Task: estimate the rev-vdW-DF2 result for Hf3S2Se2Te2 (space group C2/m).
Answer: density of electronic states g(E) within roughly 0.2 eV on either side of the Fermi level 0.155 states/eV per atom

Q: What does GGA-PBE give for Sr3Ca5 (space group I4/mmm)?
A: The incompressibility is 15 GPa.

Q: What does GGA-PBEsol give for a (100)-oriented AuSb2Sn2 surface (space group Aea2) (9.9 Å film)?
A: The density of electronic states g(E) within roughly 0.2 eV on either side of the Fermi level is 0.348 states/eV per atom.

Task: estimate the GGA-PBEsol result for a neutral O vacancy (next to 6 Li and 1 Ti) in Li8TiO6 (space group P63cm) (30-atom cell, from the pure elements).
Answer: ΔEf 6.28 eV

Task: estimate the r²SCAN result for Al2Ru (space group I4/mmm).
Answer: lattice parameter a 3.123 Å, cell length c 8.433 Å, crystallographic density Dx 6.262 g/cm3, average nearest-neighbor distance 2.584 Å and minimum atomic pair distance r_min 2.584 Å
When Al2Ru (Fddd) is measured, the density is 6.206 g/cm³ (X-ray).

Task: estimate the HSE06+D3(BJ) result for a (11-20)-oriented Cd2SSe surface (space group P3m1) (4.3 Å film).
Answer: VBM depth below vacuum 6.63 eV

Task: estimate the GGA-PBEsol result for B4Ta3V3 (space group P2/m).
Answer: density of electronic states g(E) within roughly 0.4 eV on either side of the Fermi level 0.363 states/eV per atom

Q: What does GGA-PBEsol give for a neutral Mo interstitial in Mo4S3Te5 (space group Pm) (24-atom cell) (remark: doubtful: the moment doesn't fit the electron count, so bands are partly filled on this k-mesh)?
A: The total magnetic moment per cell is 1.767 μ_B and the largest on-site spin moment is 0.909 μ_B.

Task: estimate the SevenNet-0+D3(BJ) (machine-learned potential) result for an isolated sheet of Mo2S5Se3W2 (space group Cm) (1 layer).
Answer: cleavage energy Ecl 0.53 J/m2

Q: What does LDA give for C3Hf4 (space group Fmmm)?
A: The density of electronic states g(E) within roughly 0.4 eV on either side of the Fermi level is 0.353 states/eV per atom.

Task: estimate the GGA-PBE result for AlGaPSb (space group Pm).
Answer: mean P–neighbor distance (4 nearest neighbors) 2.465 Å

Q: What does LDA give for GaSbSe2Te (space group R3m)?
A: The total DOS at the Fermi energy is 0.159 states/eV per atom.

Q: What does HSEsol give for the (11-20) surface of SnSi3 (space group P3m1) (6.0 Å film, hydrogen-capped)?
A: The CBM depth below vacuum is 2.84 eV.

Task: estimate the RPBE result for Al6AsP5 (space group P31m).
Answer: hole effective mass (harmonic mean over directions) 0.419 m₀

Q: What does GFN1-xTB (tight binding) give for AlInGa4N6 (space group Cm)?
A: The atomic volume is 13.5 Å^3/atom.

Q: What does optB88-vdW give for an isolated sheet of S3SeW2 (space group Cm) (3 layers) (remark: doubtful)?
A: The CBM depth below vacuum is 3.68 eV.

Q: What does LDA give for a (001)-oriented HfGa2-type Al2Ti surface (6.0 Å film)?
A: The specific surface energy is 1.84 J/m2.

Q: What does GGA-PBEsol give for a (110)-oriented Bi2In2Ni3 surface (space group C2/m) (4.0 Å film) (remark: doubtful: it includes the strain energy of another functional's geometry)?
A: The specific surface energy is 1.04 J/m2.

Task: estimate the r²SCAN result for a (11-20)-oriented Cu3Ni surface (space group R-3m) (7.5 Å film).
Answer: density of electronic states g(E) within roughly 0.2 eV on either side of the Fermi level 0.478 states/eV per atom, spin polarization P close to the Fermi level -19.39 % and largest on-site spin moment 0.623 μ_B

Task: estimate the GGA-PBE result for Li2MoO6Zr (space group R3).
Answer: lattice parameter a 5.222 Å and cell length c 14.03 Å

Task: estimate the r²SCAN result for an isolated sheet of beta-GaS (space group P63/mmc) (3 layers).
Answer: CBM depth below vacuum 3.90 eV

Task: estimate the RPBE result for a (11-20)-oriented wurtzite BN surface (12.8 Å film).
Answer: VBM depth below vacuum 6.67 eV

Q: What does RPBE give for a (001)-oriented B20 AlPd surface (9.8 Å film) (remark: doubtful: it includes the strain energy of another functional's geometry)?
A: The specific surface energy is 1.24 J/m2.

Q: What does PBE+D3(BJ) give for neutral antisite Te on the Nb sublattice (next to 2 Se and 4 Te) in NbSeTe (space group Cm) (27-atom cell, from the pure elements)?
A: The ΔEf is 3.79 eV.

Task: estimate the GGA-PBE result for a (100)-oriented LaPd2Sb2 surface (space group P4/nmm) (7.1 Å film).
Answer: density of electronic states g(E) within roughly 0.2 eV on either side of the Fermi level 0.568 states/eV per atom

Task: estimate the PET-MAD-S 1.6 (machine-learned potential) result for a (010)-oriented AlAs2In2P surface (space group Cm) (4.2 Å film).
Answer: specific surface energy 0.57 J/m2

Q: What does HSE give for a (11-20)-oriented GeSeSnTe surface (space group R3m) (10.6 Å film)?
A: The VBM depth below vacuum is 4.98 eV.

Task: estimate the r²SCAN+rVV10 result for a sheet of HfZrSe4 (space group C2/m) (1 layer) (remark: doubtful).
Answer: average electron effective mass 0.35 m₀

Q: What does SevenNet-l3i5+D3(BJ) (machine-learned potential) give for a neutral N vacancy (site 1 of 8) in Al6GaInN8 (space group Pm) (32-atom cell, from the pure elements)?
A: The ΔEf is 4.74 eV.

Q: What does PET-OMat-S (machine-learned potential) give for Al4As3GaSb2 (space group R3m)?
A: The lowest zone-center optical phonon frequency (negative if imaginary) is 37.61 cm-1.

Task: estimate the revTPSS result for the (010) surface of alpha-HGaO2 (space group Pnma) (4.5 Å film) (remark: doubtful: it includes the strain energy of another functional's geometry).
Answer: specific surface energy 1.19 J/m2

Q: What does GGA-PBE give for a (110)-oriented rock-salt LaSe surface (space group Fm-3m) (8.5 Å film)?
A: The density of electronic states g(E) within roughly 0.2 eV on either side of the Fermi level is 0.574 states/eV per atom.